With LDA, we obtain for Pb2Fe2OS2F2 (I4/mmm, tetragonal) (under 6 GPa pressure) a D(E) averaged from about 0.2 eV below to about 0.2 eV above E_F of 0.438 states/eV per atom, a spin polarization P close to the Fermi level of -53.22 % and a largest atomic spin magnetic moment of 3.405 Bohr magnetons.
Calculations on Zr3HfCN3 (Amm2, orthorhombic) (fixed Zr3NbCN3 cell) with LDA yield a D(E) averaged from about 0.2 eV below to about 0.2 eV above E_F of 0.275 states/eV per atom.
With AM05, we obtain for rock-salt gallium(II) telluride a D(E) averaged from about 0.2 eV below to about 0.2 eV above E_F of 0.396 states/eV per atom and a mean magnitude of the group velocity on the Fermi surface of 11.53 10⁵ m/s.
With WC, we obtain for V2TiSiC4 (P3m1, trigonal) (+0.75% strain applied along the [0001] axis) a D(E) averaged from about 0.2 eV below to about 0.2 eV above E_F of 0.543 states/eV per atom, a total energy per atom referenced to zero strain of 0.445 meV/atom and a stress along the uniaxial loading direction (positive for tension) of 1.709 GPa.
With HSE06, we obtain for Zr2VGa3 (R-3m) a D(E) averaged from about 0.2 eV below to about 0.2 eV above E_F of 0.374 states/eV per atom, a spin polarization P close to the Fermi level of 8.95 %, a G_Hill of 91.82 GPa, a modulus of elasticity (Hill average) of 219.7 GPa, a C11 of 228.2 GPa and a C12 of 56.33 GPa.
Calculations on RhCuAg4 (Pmmm, orthorhombic) with PBEsol yield a D(E) averaged from about 0.2 eV below to about 0.2 eV above E_F of 0.600 states/eV per atom, a spin polarization P close to the Fermi level of -24.19 %, a G_Hill of 41.67 GPa, a modulus of elasticity (Hill average) of 114.1 GPa, a largest atomic spin magnetic moment of 0.411 Bohr magnetons and a Poisson's ratio (Hill) of 0.369.
Calculations on HfMo2SiC4 (P3m1) (on the lattice of TiMo2SiC4) with HSE06 yield a D(E) averaged from about 0.2 eV below to about 0.2 eV above E_F of 0.162 states/eV per atom.
With r2SCAN, we obtain for Nb3Se2 (R-3m, rhombohedral) a D(E) averaged from about 0.2 eV below to about 0.2 eV above E_F of 0.719 states/eV per atom.
Calculations on ZrTiIr6 (P4/mmm, tetragonal) with WC yield a D(E) averaged from about 0.2 eV below to about 0.2 eV above E_F of 0.726 states/eV per atom.
Calculations on LaYSeTe (R3m) with r2SCAN yield a D(E) averaged from about 0.2 eV below to about 0.2 eV above E_F of 0.424 states/eV per atom, a mean magnitude of the group velocity on the Fermi surface of 4.250 10⁵ m/s, an unscreened plasma energy averaged over polarisation directions of 2.834 eV, an in-plane Drude plasma frequency of 3.257 eV, an ω_p ∥ c of 1.699 eV and a ρ × λ (directional average) of 32.92 10⁻¹⁶ Ω m².
With PBEsol, we obtain for LaRuC2 (Amm2) a D(E) averaged from about 0.2 eV below to about 0.2 eV above E_F of 0.449 states/eV per atom, a mean magnitude of the group velocity on the Fermi surface of 3.644 10⁵ m/s, an unscreened plasma energy averaged over polarisation directions of 3.578 eV and a ρ × λ (directional average) of 16.67 10⁻¹⁶ Ω m².
Calculations on Mn3Pb (P6_3/mmc, hexagonal) with rev-vdW-DF2 yield a D(E) averaged from about 0.2 eV below to about 0.2 eV above E_F of 1.047 states/eV per atom, a spin polarization P close to the Fermi level of -43.74 % and a largest atomic spin magnetic moment of 3.450 Bohr magnetons.
Calculations on Sb3AlN3P (P3m1, trigonal) with HSE12 yield a D(E) averaged from about 0.2 eV below to about 0.2 eV above E_F of 0.080 states/eV per atom.
With r2SCAN, we obtain for CoNiGeSi3 (R3m) (-0.8% uniaxial strain along [0001]) a D(E) averaged from about 0.2 eV below to about 0.2 eV above E_F of 0.187 states/eV per atom, a total energy per atom referenced to zero strain of 0.632 meV/atom and a stress along the uniaxial loading direction (positive for tension) of -1.908 GPa.
With r2SCAN+SOC, we obtain for Hf4MoPd (P4/mmm) a D(E) averaged from about 0.2 eV below to about 0.2 eV above E_F of 1.157 states/eV per atom.
Calculations on Pd3In (Pm-3m) (-1.6% uniaxial strain along [110]) with HSE06 yield a D(E) averaged from about 0.2 eV below to about 0.2 eV above E_F of 0.453 states/eV per atom, a mean magnitude of the group velocity on the Fermi surface of 5.696 10⁵ m/s, a total energy per atom referenced to zero strain of 1.305 meV/atom and a stress along the uniaxial loading direction (positive for tension) of -1.568 GPa.
Calculations on SrIn2H2 (P-3m1, trigonal) with PBEsol yield a D(E) averaged from about 0.2 eV below to about 0.2 eV above E_F of 0.055 states/eV per atom, a G_Hill of 28.98 GPa, a modulus of elasticity (Hill average) of 69.97 GPa, a C11 of 101.1 GPa, a C12 of 37.13 GPa and a C13 of 17.26 GPa.
Calculations on Sc2PdAu (Fm-3m) with LDA (VWN) yield a D(E) averaged from about 0.2 eV below to about 0.2 eV above E_F of 0.818 states/eV per atom and a mean magnitude of the group velocity on the Fermi surface of 4.995 10⁵ m/s.
Calculations on Mg3ZrIr4 (P4/mmm, tetragonal) (fixed Mg3TaIr4 cell) with LDA yield a D(E) averaged from about 0.2 eV below to about 0.2 eV above E_F of 0.349 states/eV per atom.
Calculations on TiTaSi2 (Immm, orthorhombic) with rev-vdW-DF2 yield a D(E) averaged from about 0.2 eV below to about 0.2 eV above E_F of 0.461 states/eV per atom and a mean magnitude of the group velocity on the Fermi surface of 5.613 10⁵ m/s.
With MS-PBEl, we obtain for YPt3P (P4mm) (-3% biaxial strain in the (001) plane, other dimensions held) a D(E) averaged from about 0.2 eV below to about 0.2 eV above E_F of 0.362 states/eV per atom, a total energy per atom referenced to zero strain of 43.23 meV/atom and a mean in-plane stress (negative in compression) of -14.60 GPa.
Calculations on Ca2Os2Ge2C (C2/m) (+2.4% shear strain between [010] and [001]) with LDA yield a D(E) averaged from about 0.2 eV below to about 0.2 eV above E_F of 0.347 states/eV per atom.
Calculations on CoGe2 (cobalt digermanide) (Pnnm, orthorhombic) with r2SCAN+rVV10 yield a D(E) averaged from about 0.2 eV below to about 0.2 eV above E_F of 0.416 states/eV per atom.
Calculations on Ti2Mo (I4/mmm, tetragonal) with OFR2 yield a D(E) averaged from about 0.2 eV below to about 0.2 eV above E_F of 1.618 states/eV per atom and a mean magnitude of the group velocity on the Fermi surface of 2.614 10⁵ m/s.
Calculations on HfIr2B2 (I4/mmm, tetragonal) with r2SCAN yield a D(E) averaged from about 0.2 eV below to about 0.2 eV above E_F of 0.221 states/eV per atom.
Calculations on Zr3PdZn2 (P4mm, tetragonal) with PBEsol+SOC yield a D(E) averaged from about 0.2 eV below to about 0.2 eV above E_F of 0.735 states/eV per atom.
Calculations on Zr2P2O (C2/m) (-3% biaxial strain in the (100) plane) with HSE06 yield a D(E) averaged from about 0.2 eV below to about 0.2 eV above E_F of 0.114 states/eV per atom, a total energy per atom referenced to zero strain of 25.79 meV/atom and a mean in-plane stress (negative in compression) of -7.760 GPa.
With PBEsol, we obtain for Ta2CrIr (P4/mmm) (-2.4% biaxial strain in the (001) plane) a D(E) averaged from about 0.2 eV below to about 0.2 eV above E_F of 0.633 states/eV per atom, a mean magnitude of the group velocity on the Fermi surface of 3.669 10⁵ m/s, a total energy per atom referenced to zero strain of 10.44 meV/atom and a mean in-plane stress (negative in compression) of -5.050 GPa.
Calculations on ZrVAl2 (I4/mmm, tetragonal) (fixed TiVAl2 cell) with OFR2 yield a D(E) averaged from about 0.2 eV below to about 0.2 eV above E_F of 0.561 states/eV per atom and a mean magnitude of the group velocity on the Fermi surface of 4.181 10⁵ m/s.
Calculations on Si5C (I-4m2) (at 10 GPa) with PBEsol yield a D(E) averaged from about 0.2 eV below to about 0.2 eV above E_F of 0.087 states/eV per atom.
Calculations on LaY4Cu (P4/mmm) with r2SCAN yield a D(E) averaged from about 0.2 eV below to about 0.2 eV above E_F of 1.548 states/eV per atom, an unscreened plasma energy averaged over polarisation directions of 3.311 eV, an in-plane Drude plasma frequency of 3.770 eV, an ω_p ∥ c of 2.111 eV, a ρ × λ (directional average) of 13.56 10⁻¹⁶ Ω m² and a (ρλ)_ab of 11.13 10⁻¹⁶ Ω m².
With r2SCAN+SOC, we obtain for FeRh2In (P4/mmm) a D(E) averaged from about 0.2 eV below to about 0.2 eV above E_F of 0.584 states/eV per atom, a largest atomic spin magnetic moment of 3.418 Bohr magnetons and a maximum absolute local orbital moment of 0.044 Bohr magnetons.